| Formula | Case | Method | Remark | Result |
|---|---|---|---|---|
| bare Pnma-NiSi(010) (shortest cell edge along b) | O atom (bonded to C, and to Si of the surface; O-C 1.36 Å, O-surface Si 1.71 Å) of intact adsorbed Mo(CO)6, 0.89 nm⁻² coverage | PBEsol ΔSCF on r2SCAN+rVV10 geometries | not checked against measurements; the thin slab distorts; the surface is metastable, as it has a lower form; at best metastable, as a reacted form is lower; a bond of the surface opens | core-level shift (CLS) of O 1s, after addition of the surface's pre-adsorption work function, with respect to O bound to C in the free hexacarbonylmolybdenum(0) molecule -3.50 eV |
| the gas-phase reaction SeHBr → Se + HBr | - | transition-state theory on PBE0-D3(BJ) | not checked against measurements; the products need a change of spin | common logarithm of the unimolecular rate coefficient in the high-pressure limit (s⁻¹), 200 °C -9.0; common logarithm of the unimolecular rate coefficient in the high-pressure limit (s⁻¹), 300 °C -5.0; common logarithm of the unimolecular rate coefficient in the high-pressure limit (s⁻¹), 400 °C -2.3 |
| Zr impurity at the coincidence-matched Cu(111)/Ta(110) (bcc) heterointerface | 1 solute per 0.78 nm², 14:10 surface unit cell match, twist angle 10.2°, Ta strain 3.1% and -2.7% | PBEsol | the same calculation in r2SCAN missed its lab check; an idealized interface, with no sites tried inside the Ta; the conductor would break within itself first | change in Griffith work of interfacial separation per solute atom (Rice-Wang, negative if embrittling), solute on the copper fracture surface 0.14 eV |
| loss of NH2⁺ from gaseous MoCl4(NH2)⁺ to leave neutral MoCl4 | - | ωB97M-V//ωB97X-D3(BJ) | not checked against measurements | dissociation energy at 0 K 3.95 eV |